Calculated properties

At the r2SCAN level, CsTe [Pbam] shows a ⟨ε∞⟩ of 4.760 and a direction-averaged n(0) of 2.182.